Sn3Pb2S2Se3 in No. 44 was studied in r2SCAN meta-GGA, where its average distance from Sn to its 6 nearest neighbors equals 3.014 Å.

TiZrSnS6 in No. 8 was studied in r²SCAN+D3(BJ), where its average distance from Sn to its 6 nearest neighbors equals 2.560 Å and its average distance from Zr to its 6 nearest neighbors equals 2.558 Å.